Calculated properties

## gas-phase reaction Zr(N(CH3)2)4 → Zr(CH3NCH2)(N(CH3)2)2 + HN(CH3)2
PBE0-D3(BJ) results
remark: not checked against measurements
298 K enthalpy of reaction: 226.1 kJ mol⁻¹
ΔrS at 298 K, 1 bar: 156 J/(mol K)

## gas-phase reaction CH2CHCHCHCCH → CH2CCHCHCCH + H
r2SCAN+rVV10//PBE0-D3(BJ) results
298 K enthalpy of reaction: 371.2 kJ mol⁻¹

## gas-phase reaction Mg(OMe)2 + H2O → Mg(OH)(OMe) + MeOH
CCSD(T)//PBE0-D3(BJ) results
remark: not checked against measurements
molar enthalpy of reaction, Δ_rH_m, at 298 K: 1.5 kJ mol⁻¹

## the gas-phase reaction SeH(iPr) → Se + C3H8
r2SCAN-D4//PBE0-D3(BJ) results
remark: not checked against measurements
molar enthalpy of reaction, Δ_rH_m, at 298 K: 166.9 kJ mol⁻¹

## gas-phase reaction CF2O → CFO + F
rev-vdW-DF2//PBE0-D3(BJ) results
298 K enthalpy of reaction: 522.7 kJ mol⁻¹

## gas-phase reaction Ru(CH2CHCHCH2)(CO)3 → Ru(CH2CHCHCH2)(CO)2 + CO
RPBE//PBE0-D3(BJ) results
remark: the same calculation in ωB97M-V missed its lab check
298 K enthalpy of reaction: 145.2 kJ mol⁻¹

## the gas-phase reaction MoOCl4 + Si(OH)(CH3)(OSiH3)2 → Mo(OSi(CH3)(OSiH3)2)(OH)Cl4, second reactant: a molecular model of a silanol beside a methyl; surface modeled: a low-k organosilicate
PBE0-D3(BJ)//ωB97X-D3(BJ) results
remark: not checked against measurements
H(products) − H(reactants) at 298 K: 20.1 kJ mol⁻¹

## gas-phase reaction V(NtBu)(OtBu)3 → V(NtBu)(OH)(OtBu)2 + Me2C=CH2
r2SCAN-D4//PBE0-D3(BJ) results
remark: not checked against measurements
molar enthalpy of reaction, Δ_rH_m, at 298 K: 77.6 kJ mol⁻¹

## gas-phase reaction ZnH2 + H2O → ZnH(OH) + H2
CCSD(T)//PBE0-D3(BJ) results
remark: not checked against measurements
molar enthalpy of reaction, Δ_rH_m, at 298 K: -41.7 kJ mol⁻¹

## the gas-phase reaction SiBr(CH3)3 → SiBr(CH3)2 + CH3
r2SCAN-D4//PBE0-D3(BJ) results
remark: not checked against measurements
298 K enthalpy of reaction: 354.8 kJ mol⁻¹

## exchange reaction TaBr5(g) + AlCl3(g) → TaBr4Cl(g) + AlBrCl2(g)
r2SCAN-D4//ωB97X-D3(BJ) results
remark: not checked against measurements
H(products) − H(reactants) at 298 K: -2.2 kJ mol⁻¹

## the gas-phase oxidative addition Ir(Me-amd)(CO)2 + H2 → IrH2(Me-amd)(CO)2, Me-amd: N,N'-dimethylacetamidinate
PBE0-D3(BJ)//ωB97X-D3(BJ) results
remark: the same calculation in ωB97M-V missed its lab check on transition metals' reaction enthalpies
H(products) − H(reactants) at 298 K: -21.9 kJ mol⁻¹

## gas-phase reaction MoOF4 + SiH3OH → MoO(OSiH3)F3 + HF, second reactant: a molecular model of a lone silanol, in its smallest model; surface modeled: silica
r2SCAN-D4//ωB97X-D3(BJ) results
remark: not checked against measurements
H(products) − H(reactants) at 298 K: 3.5 kJ mol⁻¹

## gas-phase reaction Al(N(CH3)2)2(iPr-amd) → Al(CH3CH(CH2)NC(CH3)NCH(CH3)CH3)(N(CH3)2) + HN(CH3)2, iPr-amd: N,N'-diisopropylacetamidinate
ωB97M-V//PBE0-D3(BJ) results
remark: not checked against measurements
298 K enthalpy of reaction: 212.2 kJ mol⁻¹

## the gas-phase reaction SiCl3N(C(CH3)(NCH(CH3)2))(CH(CH3)2) → SiCl3NHCH(CH3)2 + CH3CH(CH3)NCCH2
optB88-vdW//PBE0-D3(BJ) results
remark: not checked against measurements
298 K enthalpy of reaction: 130.8 kJ mol⁻¹

## gas-phase reaction Be(OtBu)2 → Be(OH)(OtBu) + Me2C=CH2
ωB97M-V//PBE0-D3(BJ) results
remark: not checked against measurements
molar enthalpy of reaction, Δ_rH_m, at 298 K: 59.2 kJ mol⁻¹
ΔG_rxn at 298 K and 1 bar: 3 kJ mol⁻¹
ΔG_rxn at 500 K and 1 bar: -38 kJ mol⁻¹
ΔG_rxn at 700 K and 1 bar: -79 kJ mol⁻¹

## the gas-phase reaction Ta(nPr)F4 → TaHF4 + propene
PBE0-D3(BJ) results
remark: not checked against measurements
molar enthalpy of reaction, Δ_rH_m, at 298 K: 140.2 kJ mol⁻¹
molar reaction entropy Δ_rS_m at 298 K and 1 bar: 163 J/(mol K)

## gas-phase insertion reaction of SiH2 with SiBr4 giving SiH2BrSiBr3
PBE0-D3(BJ)//ωB97X-D3(BJ) results
H(products) − H(reactants) at 298 K: -260.2 kJ mol⁻¹

## gas-phase reaction Ru(cod)(CO)3 → Ru(CO)3 + cod, cod: 1,5-cyclooctadiene
rev-vdW-DF2//PBE0-D3(BJ) results
remark: not checked against measurements
298 K enthalpy of reaction: 239.4 kJ mol⁻¹

## exchange reaction AlF3(g) + AlH(CH3)2(g) → AlHF2(g) + Al(CH3)2F(g)
ωB97M-V//ωB97X-D3(BJ) results
remark: not checked against measurements
H(products) − H(reactants) at 298 K: -33.2 kJ mol⁻¹
Gibbs free energy of the products relative to the reactants at 100 °C and 1 bar: -37.1 kJ mol⁻¹
Gibbs free energy of the products relative to the reactants at 200 °C and 1 bar: -38.1 kJ mol⁻¹
Gibbs free energy of the products relative to the reactants at 300 °C and 1 bar: -39.1 kJ mol⁻¹
Gibbs free energy of the products relative to the reactants at 400 °C and 1 bar: -40.1 kJ mol⁻¹

## the gas-phase reaction WO2Br → WOBr + O
ωB97M(2)//PBE0-D3(BJ) results
remark: not checked against measurements
298 K enthalpy of reaction: 693.7 kJ mol⁻¹

## the gas-phase reaction TiCp2Cl2 + H2 → TiCp2HCl + HCl
ωB97M(2)//PBE0-D3(BJ) results
remark: not checked against measurements
molar enthalpy of reaction, Δ_rH_m, at 298 K: 110.9 kJ mol⁻¹

## gas-phase reaction CH3CHNCH3 → CH3CHNCH2 + H
ωB97M-V//PBE0-D3(BJ) results
remark: not checked against measurements
298 K enthalpy of reaction: 368.9 kJ mol⁻¹

## gas-phase reaction SnMe3(nPr) → SnHMe3 + propene
r2SCAN-D4//PBE0-D3(BJ) results
remark: not checked against measurements
molar enthalpy of reaction, Δ_rH_m, at 298 K: 96.8 kJ mol⁻¹